crystal; system; method; remark; result
a-SiO2 with a free-OH surface coverage of 1.4 groups/nm²; etch step (*O)3Si(OH) + HF(g) → (*O)2SiF(OH) + *OH (HF breaking the Si-O back bond, with a neighbouring group of the surface as the proton's relay), at the Si that starts bonded to O at 1.62, O at 1.64, O at 1.64 and O at 1.66 Å, whose 1.64 Å bond breaks, 1.45 nm² cell; rev-vdW-DF2//r2SCAN+rVV10; "not checked against measurements; one patch of a glass that a learned potential made; one site of one small amorphous model; other bonds change too; the surface is metastable, as it has a lower form"; energy of reaction (infinitely separated reactants to product) -0.85 eV
magnesium monoxide; complex of Sc at the Mg position and B at the Mg position, charge +1, spin 1/2, about Cs symmetry, nucleus: O with 5 Mg at 1.97 to 2.05 Å, 2.77 Å from the atom with the most spin; DD-PBE0 on HSE06 geometries; -; "a_iso(¹⁷O) -39.6 MHz; anisotropic part b of the ¹⁷O hyperfine interaction (A∥ = a_iso + 2b) -4.68 MHz; nuclear quadrupole coupling constant of ¹⁷O 1.61 MHz; atomic spin population (Voronoi partitioning) 0.041 electrons"
wurtzite CdSe (P6₃mc) containing 1.1×10²¹ cm⁻³ of Br on the Se site (6.25% substitution); periodic array of neutral dopants, at the undoped r2SCAN+rVV10 lattice, no spin-orbit coupling; HSE06 on r2SCAN geometries; not checked against measurements; scattering potential of the dopant for conduction electrons (product of cell volume and r.m.s. matrix element, wave vector change 0.45 Å⁻¹, 0.98 eV from the band edge) 37 eV Å³
otherwise H-covered Ge(001) with a (2×1) reconstruction; "reaction CH2CH(CH3)2* → H* + CH2C(CH3)2(g) (β-hydride elimination; the group's β H atom goes to the Ge atom that bore the alkyl) at the two atoms of one dimer (Ge-CH2CH(CH3)2 and Ge-H), 2.56 nm² cell"; HSE06-D3(BJ)//r2SCAN+rVV10; not checked against measurements; "Ea 3.13 eV; reverse activation barrier measured from the adsorbed final state 1.94 eV"
amorphous Hf2Si2O5N2 network; reaction Hf-N + H2 → Hf-H + H-N of one molecule with one Hf-N bond, at one 2.05 Å bond picked for a low product, with the attacked Hf bonded to 3 N and 3 O, and the leaving N to 1 Si and 2 Hf at angles of 116° and 130° to the bond; r2SCAN on r2SCAN+rVV10 geometries; "the same calculation in r2SCAN+rVV10 missed its lab check on reaction energies; a learned potential made the glass; other bonds change too; the search is unsure in glasses with a metal; the attacked bond doesn't fully break"; reaction energy ΔE referenced to the isolated molecule and the bare glass, negative if favorable -0.39 eV
elementary step MoCl4* + H* ⟶ MoCl3* + HCl* on H-precovered Mo(321) at 10.8 H per nm²; 1.11 nm² cell; rev-vdW-DF2; "this method missed its lab check on clean surfaces' barriers; an adsorbed state may be short-lived; it may split as it lands; the layer rearranges into a higher form than its reference, and a lower one may exist; only an estimate, as no saddle converged"; transition-state energy relative to the separately adsorbed reactants 2.05 eV
amorphous HfO2 on an amorphous In3GaZn2O8 substrate; "O atom (bonded to 1 H at 0.98 Å, 1 Ga at 2.11 Å, 1 In at 2.24 Å and 1 Hf at 2.33 Å; bonded to the added H; 1.9 Å into the amorphous In3GaZn2O8 from the interface) at N on O's site with added H (charge +5; spin moment 1 μB; 1.8 Å into the amorphous In3GaZn2O8 from the interface) in a stack"; PBEsol ΔSCF on HSE06 geometries; "atoms' shifts narrowly missed their lab check; one small model of the interface; includes a wider rearrangement of the stack; atoms move off their sites"; "initial-state term of the O 1s XPS chemical shift, measured from the mean peak position within the amorphous In3GaZn2O8 layer of the model without the defect 1.52 eV; final-state shift ΔEFS(O 1s) vs. the mean line inside a-In3GaZn2O8 without the defect 0.51 eV"
hexagonal germanium(IV) oxide; Mg at the Ge position, net spin 1 μB at charge +1 and 0 μB at charge 0; HISS; "it has rearranged away from the named sites; the same atoms are lower as another defect; such values missed their lab check"; "vertical transition energy for radiative electron capture, initial charge state +1 3.04 eV; vertical absorption energy for exciting an electron from the defect at charge 0 to the conduction band 6.06 eV; vertical luminescence energy for valence-band hole capture, initial defect charge 0 0.86 eV; vertical photoionization energy for hole emission from charge state +1 3.87 eV"
amorphous mixed oxide of indium, gallium and zinc in the atomic proportions 1:1:2; "O atom (neighbours Zn at 2.15 Å (which has 4 O), In at 2.15 Å (6 O), In at 2.17 Å (6 O), In at 2.18 Å (4 O); 3.43 Å from the defect) at an O vacancy holding one H (charge 0; as H on metal; the missing O was bonded to 3 In and 1 Zn; nearest metals Zn at 1.9 Å, In at 2.0 Å, In at 2.3 Å, In at 2.6 Å and Zn at 3.7 Å)"; LAK on r2SCAN geometries; "not checked against measurements; a learned potential made the glass; it may ionize in a larger cell; this form is never the stable one in HSE06"; "¹⁷O Fermi contact term -69.2 MHz; ¹⁷O hyperfine tensor eigenvalue closest to zero -59.5 MHz; principal ¹⁷O hyperfine coupling constant of intermediate magnitude -59.7 MHz; largest-magnitude principal value of the ¹⁷O hyperfine tensor -88.5 MHz"
amorphous ternary oxide containing gallium and zinc in a mole ratio of 5 to 1; "O atom (bonded to 3 Ga; 2.96 Å from the defect) at an O vacancy (charge +2; the missing O was bonded to 3 Ga; nearest metals Ga at 1.9 Å, Ga at 2.6 Å, Ga at 2.8 Å, Ga at 3.0 Å and Ga at 3.0 Å)"; LAK on r2SCAN geometries; "such values missed their lab check; a learned potential made the glass; includes a lasting rearrangement of the glass"; NQCC C_Q for ¹⁷O 4.07 MHz
reaction Al(N(CH3)2)(dmap)* → Al(N(CH3)2)* + dmap* on Al-terminated Ni2Al3(10-11); dmap: 1-dimethylamino-2-propoxide; RPBE//rev-vdW-DF2; -; forward activation barrier from the adsorbed reactant 1.93 eV
gaseous MnCp(CO)(CNMe); name: carbonyl(cyclopentadienyl)(methyl isocyanide)manganese; PBE0-D3(BJ)//ωB97X-D3(BJ); "not checked against measurements; a ground state's spin is unsure"; "vertical IP 5.98 eV; AIE 5.80 eV; EA_vert 0.16 eV; AEA 0.96 eV"